DFT results

Task: estimate the HSE06-D3//r2SCAN+rVV10 result for NF3 adsorbed on fluorinated monoclinic HfO2(001), with 7.6 bridging F per nm² (coverage 0.95 per nm², reacted: split into NO (with O from the surface, unbound) and 3 × F (on Hf), 3 F-N bonds opened) (remark: not checked against measurements; one of several forms of this termination; the surface is metastable, as it has a lower form; other products may be lower).
Answer: reaction energy for chemisorption from the gas, with reaction at the surface (negative = exothermic) -4.45 eV

Task: estimate the r2SCAN+rVV10 result for AbA/CaC/AcA-stacked 3-layer WSe2 (site letters run upward through the stack, cations lowercase and anions uppercase) (remark: not checked against measurements).
Answer: interlayer adhesion energy per interface 21.96 meV/Å², electrostatic potential of the top vacuum region relative to the bottom one 47.9 mV and P_2D (out of plane, positive upward) 0.424 pC/m

Task: estimate the DFT-HSE06 result for Cl on P's site in zinc-blende GaP (space group F-43m) (remark: a charge may not be stable; a further charge may be stable).
Answer: lower limit of the stable charge states -2 e

Q: What does B2GP-PLYP-D3(BJ)//ωB97X-D3(BJ) give for the gas-phase dissociative electron attachment e⁻ + MoO(NMe2)2 → MoO(NMe2)⁻ + NMe2 (remark: not checked against measurements; spin-contaminated)?
A: The thermochemical reaction threshold ΔE(0 K) is 2.78 eV.

Task: estimate the r2SCAN+rVV10 result for a single Pd adatom on one layer of pseudomorphic Pd on Cu(111) (remark: this method missed its lab check on metal adatoms; the added element's arrangement is assumed; one such structure, met by chance).
Answer: adsorption energy of the atom from vacuum, after it has incorporated into or reconstructed the surface -3.587 eV

Q: What does DFT-r2SCAN give for N in an interstitial position in Ru (space group P63/mmc) (lowest-energy site, N coordinated by 6 Ru, N from NH3 with H2 released) (remark: this method missed its lab check on heats of solution)?
A: The solution energy E_sol excluding zero-point energy is 2.82 eV and the E_sol (with ZPE) is 2.39 eV.

Task: estimate the transition-state theory on rev-vdW-DF2//r2SCAN+rVV10 result for the reaction NH2* + phenol → OPh* + NH3 on a-Si3N4 with an areal density of 4.3 per nm² for NH2 and 4.3 per nm² for NH (surface cell area 1.16 nm², p = 10 Pa) (remark: this method missed its lab check on sticking probabilities; its edge-sharing tetrahedra may be unusually reactive; one patch of a glass that a learned potential made; the slab has a lower form; with estimated vibrations).
Answer: Arrhenius activation energy of the reaction from the adsorbed state at 250 °C 1.13 eV, lg(k/s⁻¹) for the reaction starting from the adsorbed state, 250 °C 1.5, log10(k_rev/s⁻¹) at 250 °C 0.2 and log10 of the fraction of impinging molecules that react at 250 °C -7.4

Task: estimate the optB88-vdW//rev-vdW-DF2 result for the surface reaction between Al(CH3)3I* and MoO2I* giving Al(CH3)2I* and MoO2(CH3)I* on molybdenum (321) (remark: this method puts whole depositions too far uphill).
Answer: ΔE of reaction with adsorbates at infinite separation -1.16 eV

Q: What does optB88-vdW//rev-vdW-DF2 give for the reaction 3 Mo(PF3)6(g) + 1/2 Si2H6(g) → Mo3Si(s) + 18 PF3(g) + 3/2 H2(g) (remark: this method missed its lab check, putting depositions too far uphill)?
A: The electronic energy change of the reaction, ΔE is 8.21 eV, the free energy change of the reaction at 200 °C, 1 bar of each gas is -5.46 eV, the free energy change of the reaction at 300 °C, 1 bar of each gas is -8.03 eV and the free energy change of the reaction at 400 °C, 1 bar of each gas is -10.55 eV.

Q: What does PBEsol + Boltzmann transport give for YCo2B2 (space group I4/mmm) (remark: the same calculation in r2SCAN missed its lab check)?
A: The phonon-limited electrical resistivity along a at 673 K is 37.8 μΩ-cm, the ρc(673 K), phonon-limited is 22.1 μΩ-cm and the orientationally averaged phonon-limited resistivity at 673 K is 30.6 μΩ-cm.

Task: estimate the HSE06 on r2SCAN geometries result for an In atom (neighbours O at 2.05, 2.06, 2.19, 2.26, 2.30 and 2.52 Å; nearest metal In at 3.10 Å; 4.59 Å from the defect) at an O vacancy (charge +1; the missing O was bonded to 2 In and 1 Ga; nearest metals In at 1.9 Å, In at 2.2 Å, Ga at 2.9 Å, Ga at 3.2 Å and Zn at 3.2 Å) in amorphous InGaZnO4 of low density (5.53 g/cm³) (remark: a learned potential made the glass; this form is never the stable one in HSE06).
Answer: s-orbital spin population in the atom's PAW sphere 0.001 electrons, p-orbital spin population in the atom's PAW sphere 0.000 electrons and local d spin magnetization in the PAW sphere 0.000 electrons

Q: What does DFT-r2SCAN give for Mo_Pd substitutional defect in amorphous Pd80Si20 (averaged over sites) (remark: not checked against measurements; a learned potential made the glass; only 1 site gave a value; sites were chosen for an easy hop of the host's atom)?
A: The E_bind to an adjacent Pd vacancy (> 0 for attraction) is -0.21 eV.

Task: estimate the r2SCAN on r2SCAN+rVV10 geometries result for a surface Zr atom (bonded to 6 O and H, and to C of the adsorbate; 1.5 Å below the adsorbate-free surface's top heavy atom) beside intact adsorbed Hf(NEtMe)4 on clean (-111)-oriented monoclinic ZrO2 surface (at a coverage of 0.75/nm²).
Answer: ground-state QTAIM charge of Zr 2.61 e

Q: What does r2SCAN+rVV10 give for ZrO2:Ce (Pca2₁, Ce on 18.8% of cation sites) (zero stress, single Zr26Ce6O64 SQS, single domain, axis 1 ∥ long axis, axis 3 ∥ P (fluorite reference))?
A: The e33^clamped-ion is 0.61 C m⁻², the e33^int is -2.25 C m⁻² and the elastic stiffness coefficient C33, clamped-ion contribution is 411 GPa.

Q: What does PBEsol + dilute-defect thermodynamics with r2SCAN vibrations give for interstitial Al in Al8Mo3 (space group C2/m) (in an open site, not as a dumbbell, lowest such form found, cell with β = 101°) (remark: not checked against measurements)?
A: The log10 ceq (per lattice site) at 400 °C, stoichiometric composition is -25.7, the log10 of the equilibrium defect site fraction (per lattice site) at 400 °C, 0.2 at.% Al excess is -23.0 and the log10 of the equilibrium defect site fraction (per lattice site) at 400 °C, 0.2 at.% Mo excess is -28.2.

Task: estimate the r2SCAN + dilute-defect thermodynamics result for Al vacancy in Al3Ti (space group I4/mmm) (the 4d Al site, D022 structure) (remark: not checked against measurements).
Answer: effective defect formation energy in the stoichiometric compound at low temperature 2.65 eV

Task: estimate the r2SCAN molecular dynamics result for the recoil ejection of SiF from the surface of H-passivated Si(111) (one H per top-layer Si) after substitution of F for H at 0.9 nm⁻² (T = 0 K, supercell area 1.15 nm², one trajectory following a 8.119 eV outward normal recoil of the whole SiF species, with its Si atom 1.63 Å deeper than the topmost atom and 3 Si–Si bonds to the surface).
Answer: potential energy gain after 119.8 fs 6.81 eV

Task: estimate the DD-PBE0 on HSE06 geometries result for Li substituting for Ga in GaN (charge +1, spin 3/2, about Cs symmetry, nucleus: Li with 4 N at 1.95 to 2.20 Å, part of the defect, 2.13 Å from the atom with the most spin) (remark: a lower, rearranged state exists; the ground state is unsure).
Answer: isotropic HFCC of ⁷Li -6.04 MHz, b(⁷Li) in A∥ = a + 2b -0.55 MHz, quadrupole coupling constant χ(⁷Li) 0.18 MHz and spin density integrated over the atom's Voronoi cell 0.098 electrons

Task: estimate the DFT-r2SCAN result for a single interstitial Al atom in a-Na2Si2O5 (for q = +3, averaged over cells with only the lowest-energy site of each counted) (remark: this method missed its lab check; a learned potential made the glass).
Answer: separation of the aluminum atom from its closest neighbor 1.73 angstrom

Task: estimate the DFT-PBEsol result for wurtzite Al0.67Sc0.33N alloyed with Y at 4.17% of the cation sites (no applied stress, one SQS realization with cell contents Al30Sc16Y2N48) (remark: the same calculation in r2SCAN+rVV10 missed its lab check).
Answer: in-plane optical dielectric constant (perpendicular to c) 5.55 and optical dielectric constant along the c-axis 5.84

Task: estimate the RPBE ΔSCF on r2SCAN+rVV10 geometries result for an O atom (bonded to C and Al, and to Si of the surface) of intact adsorbed AlMe2(OiPr) on bare CoSi2(111), ending in a Si-Co-Si trilayer (coverage 0.91 per nm²) (remark: its lab check passed, but had no case like this; at best metastable, as a reacted form is lower).
Answer: Fermi-referenced O 1s XPS binding energy calibrated to a single measured peak 531.98 eV

Q: What does ωB97M-V//ωB97X-D3(BJ) give for gaseous PH2(OiPr) (name: isopropoxyphosphine)?
A: The energy change of the cation on relaxation from the neutral geometry is -1.13 eV.

Task: estimate the DFT-r2SCAN result for a Zn atom (bonded to 4 O; 3.23 Å from the defect) at an O vacancy holding one H (charge -1; as H on metal; the missing O was bonded to 2 In and 1 Zn; nearest metals In at 1.6 Å, In at 1.8 Å, Zn at 2.3 Å, In at 3.2 Å and In at 3.3 Å) in amorphous In-Zn-O with In:Zn = 1:1 (remark: not checked against measurements; a learned potential made the glass; the structure isn't a minimum in HSE06; it may ionize in a larger cell; metals trap two of the electrons, and in HSE06 such forms are almost never as stable as charge +1; without the cell's charged background, about 0.2 eV higher per unit of positive charge; with the core hole its sign may differ).
Answer: initial-state Zn 1s core-level shift (CLS) from the mean Zn binding energy in the defect-free film 0.06 eV and initial-state contribution to the Zn 1s binding energy shift, referenced to the same atom with no defect present 0.16 eV

Task: estimate the r2SCAN-D4//ωB97X-D3(BJ) result for the gas-phase dissociative ionization e⁻ + ZnEt(tBu) → Zn(tBu) + C2H5⁺ + 2 e⁻ (remark: not checked against measurements).
Answer: thermochemical reaction threshold ΔE(0 K) 10.70 eV